Calculated properties

Crystal	System	Functional	Remark	Specific resistance added to the clean boundary's [fΩ m²]	Specific resistance [fΩ m²]	Mean electron reflection probability [%]	Landauer conductance per area [×10¹⁵ S/m²]
Ru at the Σ5 (210)[001] symmetric tilt grain boundary in bcc W	substituting for W, 1.11 solute atoms per nm²	PBEsol + Landauer transport	the same calculation in r2SCAN missed its lab check on pure metals' clean boundaries; may not be converged	-0.030	1.30	54.9	0.4214
Ti at the Σ = 9 (221)[1-10] symmetric tilt grain boundary in fcc Ir	sitting substitutionally on Ir positions, solute excess counted as 4.51 solute atoms per nm²	LAK + Landauer transport	the same calculation in r2SCAN missed its lab check on pure metals' clean boundaries; may not be converged	0.298	0.973	65.2	0.6701
Mg impurity in a Σ13 [001](510) symmetric tilt boundary of BCC Mo	sitting substitutionally on Mo positions, solute excess counted as 3.95 solute atoms per nm²	PBEsol + Landauer transport	the same calculation in r2SCAN missed its lab check on pure metals' clean boundaries; may not be converged	0.404	0.964	55.1	0.5715
Mg solute at the fcc Al Σ3 (111)[1-10] STGB (coherent twin)	sitting substitutionally on Al positions, solute excess counted as 2.89 solute atoms per nm²	LAK + Landauer transport	the same calculation in r2SCAN missed its lab check on pure metals' clean boundaries; the solute hardly binds there; the solute's site lies off the boundary plane; may not be converged	0.020	0.154	17.4	1.133
W at the Σ27 (115)[1-10] symmetric tilt grain boundary in fcc Cu	substituting for Cu, 1.0 solute atoms per nm²	PBEsol + Landauer transport	the same calculation in r2SCAN missed its lab check on pure metals' clean boundaries; may depend on the cell's size; may not be converged; the boundary changed form in its last relaxation	0.302	0.423	32.4	0.7655
S guest atoms at the symmetric (11-22)[1-100] tilt boundary of hcp Ru	sitting substitutionally on Ru positions, solute excess counted as 4.23 solute atoms per nm²	LAK + Landauer transport	the same calculation in r2SCAN missed its lab check on pure metals' clean boundaries; may not be converged	0.355	0.748	55.7	0.7449
substitutional Mn on the Ni site at the Σ7(321)[-111] symmetric tilt grain boundary in CsCl-type NiAl	3.26 at/nm² of solute	LDA + Landauer transport	the same calculation in r2SCAN missed its lab check on pure metals' clean boundaries; the functionals differ widely on the added resistance; what a magnetic solute adds depends strongly on the functional; may not be converged	0.129	0.823	46.4	0.5636
Sn at the Σ3 (111)[1-10] symmetric tilt grain boundary (coherent twin) in fcc Rh	substituting for Rh, 1.33 solute atoms per nm²	PBEsol + Landauer transport	the same calculation in r2SCAN missed its lab check on pure metals' clean boundaries; the solute hardly binds there; the solute's site lies off the boundary plane; may not be converged	0.0806	0.159	25.9	1.631
copper substituted for silicon at the (011) twin boundary in MnP-structured NiSi	1.51 at/nm² of solute	PBEsol + Landauer transport	the same calculation in r2SCAN missed its lab check on pure metals' clean boundaries; the solute hardly binds there; the solute's site lies off the boundary plane; may not be converged	0.18	1.97	52.8	0.2688